DFT results

Within r2SCAN+rVV10, atomic N adsorbed on zinc-blende ZnS(110), with one H2S for each top Zn, a third of them split into SH and H (coverage 0.82 per nm²) (remark: the surface is metastable, as it has a lower form; at best metastable, as a reacted form is lower in r2SCAN+rVV10) is found to have a d_min(N_ads-Zn_surf) of 2.02 Å and a d_min(N_ads-S_surf) of 1.61 Å.